Compound & Space group & Case & Theory & Remark & Result \\
\hline
CsRbMg2As2 & P4mm & - & r²SCAN & - & reciprocal of the direction-averaged inverse hole effective mass 0.674 m₀ \\
ordered Hf₀.₈Zr₀.₂S₁.₂Se₀.₈ & P3m1, #156 & - & PBEsol+SOC & - & reciprocal of the direction-averaged inverse hole effective mass 0.267 m₀ \\
RbScSnBr6 & P312 & - & r²SCAN & doubtful & reciprocal of the direction-averaged inverse hole effective mass 5.546 m₀ \\
KTlTe₂ & I4/mcm, #140 & - & HISS & - & reciprocal of the direction-averaged inverse hole effective mass 0.619 m₀ \\
ordered Mg₀.₂₅Zn₀.₇₅Se₀.₅S₀.₂₅Te₀.₂₅ & Pm, #6 & - & LDA & - & reciprocal of the direction-averaged inverse hole effective mass 0.245 m₀ \\
ZnSiN₂ & R3̄m, #166 & uniaxial strain ∥ [0001]: +2.4% & PBEsol & - & reciprocal of the direction-averaged inverse hole effective mass 0.661 m₀; ΔE vs. the undeformed cell 6.892 meV/atom; uniaxial normal stress (compression negative) 10.86 GPa \\
BaPb₂SnTe₄ & P2/m, #10 & - & optPBE-vdW & doubtful & reciprocal of the direction-averaged inverse hole effective mass 0.206 m₀ \\
InGaAlP₃ & P6₃mc, #186 & - & r²SCAN & - & reciprocal of the direction-averaged inverse hole effective mass 0.327 m₀ \\